DFT results

[r2SCAN+rVV10] Cs3PuSe6Th2 (space group C2/m, No. 12): magnetization = 0.19 T, spin polarization at the Fermi level = 32 %
[r²SCAN] CrPd4Ag (space group Pmmm): mean atomic volume = 15.2 Å³/atom
[r²SCAN] AgMgO6Pt2 (space group Cmmm, No. 65): electron DOS effective mass = 7.3 m_0, N_c at 300 K = 4.9e+20 cm^-3, spacing of the two lowest conduction bands in the spin channel of the CBM = 0.44 eV, effective mass (holes) = 3.4 m_0, density-of-states mass m_d* for holes = 3.6 m_0, effective density of states at the valence band edge at 300 K = 1.7e+20 cm^-3
[r²SCAN] AuGaZn3 (space group P21, No. 4): density of states at the Fermi energy = 0.26 per eV per atom
[r2SCAN+rVV10] Cl4FRb (space group C2/c, No. 15): electron effective mass at 32° from [101] = 0.58 m_0, electron effective mass along [010] = 2.5 m_0, electron effective mass at 10° from [10−1] = 10 m_0
[r2SCAN+rVV10] AsNa2SbTe4 (space group P2/m, No. 10): m_h* (∥ b) = 0.29 m_0, effective hole mass along a direction tilted 6° from the normal to the b–c plane = 1.1 m_0, valence-band hole effective mass at an angle of 6° to c = 2.8 m_0
[r²SCAN] K2O6PuTl3 (space group C2/m, No. 12): CBM effective mass = 3.90 m_0
[r2SCAN+SOC] FrLuPo2 (space group R-3m, No. 166): valence-band spin splitting = 0.00 meV, α (VB spin splitting) = 0.00 eV Å, spin splitting Δ_CB = 0.00 meV, conduction-band spin-splitting constant α = 0.00 eV Å
[r2SCAN+rVV10] Ag2CuKTe2 (space group C2/m, No. 12): enthalpy of formation = -0.40 eV/atom
[r2SCAN+rVV10 shifted to the HSE06 gap] BrCl5Sr3 (space group C2/m, No. 12): refractive index n_b at 589 nm = 1.63, RI at 589 nm (22° from the c axis) = 1.64, real part of the refractive index at 589 nm with the electric field 44° off the a axis = 1.66
[r2SCAN+rVV10] Au2O(SeO3)2 (space group Pba2): average net Bader charge per Au atom = 1.26 e, average net Bader charge per Se atom = 2.10 e, average net Bader charge per O atom = -0.96 e
[r2SCAN+rVV10] Bi3Pd4SbSr2 (space group P-4m2, No. 115): mean atomic volume = 24.7 Å³/atom
[r²SCAN] Ag2ScSi2 (space group I4/mmm, No. 139): enthalpy of formation = -0.25 eV/atom
[r²SCAN] Hf3NbAl8 (space group R3m): shortest Al–Al distance = 2.60 Å, Hf–Al nearest-neighbor distance = 3.03 Å, Nb–Al nearest-neighbor distance = 3.05 Å
[r2SCAN+rVV10] Rb3AcU2Te6 (space group C2/m): mean atomic volume = 40.5 Å³/atom
[r²SCAN] BaCuAl (space group P213): 11 component of the elastic stiffness tensor in Voigt notation = 65.8 GPa, 12 component of the elastic stiffness tensor in Voigt notation = 30.7 GPa, 44 component of the elastic stiffness tensor in Voigt notation = 20.8 GPa
[r²SCAN] Co5MnZn6 (space group Immm, No. 71): maximum local spin magnetic moment μ_spin within a sphere = 3.57 μB
[r²SCAN] RuY3 (space group Pnma, No. 62): unscreened intraband plasma energy = 1.88 eV, minimum Drude plasma frequency over polarization directions = 1.76 eV, lowest plasmon excitation energy = 12.08 eV, solar absorptance of an opaque sample = 44 %, visible light transmittance of a 10 nm film = 22 %, width of the hyperbolic region = 0.00 eV
[r²SCAN] Ta5VC6 (space group C2/m): ρλ figure of merit along the worst transport axis = 20.3 ×10⁻¹⁶ Ω m²
[r²SCAN] AlMg5Sc6 (space group Cmmm, No. 65): L* (CIELAB colour) = 81, CIE 1976 a* coordinate = 0.00, CIE 1976 b* coordinate = 0.00, C* value in CIELAB color space = 0.00
[r2SCAN+U+rVV10] Br6LiNaV (space group C2, No. 5): effective density of states at the valence band edge at 300 K = 3.4e+19 cm^-3, energy separation to the next valence band of the same spin = 0.21 eV, ΔE to VB top of opposite spin = 0.29 eV
[r²SCAN] Y4Ir3Au (space group P4/mmm): net spin moment = 0.07 μ_B/atom
[r²SCAN] B10IrY2 (space group Pbam, No. 55): average net Bader charge per Y atom = 1.95 e, average net Bader charge per Ir atom = -0.73 e, average net Bader charge per B atom = -0.32 e
[r2SCAN+rVV10] C18H28Br2O2 (space group P-1, No. 2): C–H nearest-neighbor distance = 1.08 Å, C–O nearest-neighbor distance = 1.35 Å, shortest C–C distance = 1.39 Å, C–Br nearest-neighbor distance = 1.89 Å